At the r2SCAN+rVV10//rev-vdW-DF2 level, CCHCHCC adsorbed on Ru(10-15) (remark: the same calculation in rev-vdW-DF2 missed its lab check) shows a formation energy (against CH4(g) and H2(g)) of 4.77 eV.
According to DD-PBE0, one added water molecule (whole or as two hydroxyls) in amorphous InGaZnO4 (at a site beside a void where it rests at charge 0 as two hydroxyls, with O bonded to Zn at 1.92 Å, In at 2.11 Å, Zn at 2.24 Å, and O bonded to Ga at 1.96 Å, Zn at 2.17 Å, Ga at 2.20 Å, Fermi level at the conduction band minimum, against water vapour) (remark: a learned potential made the glass; not checked against measurements, and a related check on crystals missed; without dispersion; one site in one model) has a formation energy (charge 0) of -0.91 eV.
At the r2SCAN+rVV10//rev-vdW-DF2 level, atomic H adsorbed on Rh(111) precovered with 9.9 Si per nm² (1.01 nm² cell) (remark: the same calculation in rev-vdW-DF2 missed its lab check on clean surfaces; the slab's lower magnetic state isn't used) shows a formation energy (against H2(g)) of -0.65 eV and a change in adsorption energy from the clean surface (positive if weaker) of -0.02 eV.
At the rev-vdW-DF2 level, adsorbed ZnO on Mo(110) (remark: this method missed its lab check; some starts fell apart, so it may be short-lived) shows a formation energy (against Zn(s), H2O(g) and H2(g)) of -0.78 eV.
At the rev-vdW-DF2 level, adsorbed CF on Ir(111) (remark: this method missed its lab check) shows a formation energy (against CH4(g), HF(g) and H2(g)) of 1.03 eV.